Calculations on tetragonal AgFeSb (space group P4/nmm, tetragonal) with PBEsol (remark: without LO-TO splitting) yield a highest-frequency Γ mode without LO–TO splitting of 233 1/cm.

Calculations on ScNi4Pb (space group Cmmm) with r²SCAN (remark: without LO-TO splitting) yield a highest-frequency Γ mode without LO–TO splitting of 327 1/cm.